DFT results

## clean GaAs(110) surface, surface Ga atom (bonded to 3 As, and to N of the adsorbate; 0.1 Å above the adsorbate-free surface's top heavy atom) beside the adsorbed product of the step SiH3(NiPr2) → SiH3* + NiPr2*, coverage 0.74 per nm²
HSE06 ΔSCF on r2SCAN+rVV10 geometries results
remark: its lab check passed, but had no case like this; its calibration, in a metal, may not carry over; the product may have lower forms
core-level Ga 2p3/2 binding energy (from the vacuum level of the adsorbate-free surface, calibrated to one measured line): 1121.64 eV

## bare β-Ga2O3(010), surface Ga atom (bonded to 3 O, and to F of the adsorbate; 0.1 Å below the adsorbate-free surface's top heavy atom; Ga-O 1.80 to 1.88 Å, Ga-adsorbate F 1.89 Å) beside reacted HF (split into F (on Ga) and H (on O)), coverage 0.73 per nm²
HSE06 ΔSCF on r2SCAN+rVV10 geometries results
remark: its lab check passed, but had no case like this; the surface is metastable, as it has a lower form; its calibration, in a metal, may not carry over; other products may be lower
core-level Ga 2p3/2 binding energy (from the vacuum level of the adsorbate-free surface, calibrated to one measured line): 1124.32 eV

## amorphous InGaZnO4 with a surface OH density of 6.9 nm⁻², Ga atom (bonded to 3 N, and to O of the surface) of intact adsorbed Ga(NMe2)3, coverage 0.86 per nm²
HSE06 ΔSCF on r2SCAN+rVV10 geometries results
remark: its lab check passed, but had no case like this; one small patch, and a learned potential made the glass; the surface is metastable, as it has a lower form; its calibration, in a metal, may not carry over; a bond of the surface opens
core-level Ga 2p3/2 binding energy (from the vacuum level of the adsorbate-free surface, calibrated to one measured line): 1122.07 eV